DFT results

Task: estimate the HSE06 hybrid DFT result for Sc3AlO (P63/mmc, No. 194) (remark: without LO-TO splitting).
Answer: highest optical phonon frequency at Γ 586 cm^-1

Q: What does r2SCAN meta-GGA give for NaLi2Nb3O6 (Cm, No. 8) (remark: without LO-TO splitting)?
A: The highest optical phonon frequency at Γ is 640 cm^-1.

Q: What does HSE06 hybrid DFT give for CoPt3Si8 (Pm-3m, No. 221) (remark: without LO-TO splitting)?
A: The highest optical phonon frequency at Γ is 439 cm^-1.

Q: What does MACE-MPA-0 (machine-learned potential) give for Ta2W3Ti4 (P-3m1) (remark: without LO-TO splitting)?
A: The highest optical phonon frequency at Γ is 216 cm^-1.